Task: estimate the HSE06 result for N_i in cubic lanthanum(III) oxide (space group Ia-3) (remark: a lower state may be missing; this method missed its lab check on levels).
Answer: ZPL energy for hole capture by the -1 charge state 2.66 eV, lattice relaxation energy for hole capture by the -1 charge state 1.45 eV, PL peak position for radiative hole capture by the -1 charge state 1.20 eV and emission FWHM at room temperature for hole capture in charge state -1 0.79 eV

Task: estimate the r2SCAN with HSE06 band edges result for Fe_Zn in MgZn7Se8 (space group F-43m) (ordered-alloy host, Wyckoff position 24g, coordinated by 4 Se atoms (mean bond length 2.46 Å)) (remark: this method missed its lab check on levels).
Answer: zero-phonon line for electron capture in charge state +1 1.67 eV, E_rel (e⁻ capture at q = +1) 0.22 eV, mean phonon energy Eph for capture of an electron by the +1 charge state 27 meV, lower limit on the Huang–Rhys factor for electron capture by a center of charge +1 8.1, classical NMP barrier (e⁻ capture, initial charge state +1) 2.41 eV and free-to-bound emission linewidth at room temperature (electron capture in charge state +1) 0.26 eV